Computed values

Crystal; Symmetry; System; Method; Remark; Photon energy at which the absorption coefficient reaches 1 μm⁻¹ [eV]
Ga2 In1 Se3; Cm, monoclinic; gap: HSE06, wavelength: 589, thickness: 500; r2SCAN with independent particles and HSE06's gap, where absorption reaches 1 per μm; -; 1.87
Ag2SnBr6; Cm; -; r2SCAN+rVV10 with independent particles and r2SCAN+rVV10's gap, where absorption reaches 1 per μm; by direct transitions alone, 0.37 eV above the indirect gap; 1.33
Rb4Na2Zn2O5; C2/m; -; r2SCAN+rVV10 with independent particles and HSE06's gap, where absorption reaches 1 per μm; -; 3.03
6H-Ba3SrTa2O9; -; gap: G0W0, wavelength: 233, thickness: 500; r2SCAN+rVV10 with independent particles and G0W0's gap, where absorption reaches 1 per μm; -; 6.51